Calculated properties

HSE06 ΔSCF on r2SCAN+rVV10 geometries run on ZnO(101̄0) (wurtzite), fluorinated, 11.9 F per square nanometre, surface Zn atom (bonded to 2 O and 3 F; 2.5 Å below the adsorbate-free surface's top heavy atom) beside reacted InMe3 (split into C2H6In (on F and O) and CH3 (on Zn)), surface coverage 0.75 nm⁻² (remark: its lab check passed, but had no case like this; the surface is metastable, as it has a lower form; its calibration, in a metal, may not carry over; other products may be lower) finished: core-level Zn 2p3/2 binding energy (from the vacuum level of the adsorbate-free surface, calibrated to one measured line) = 1028.70 eV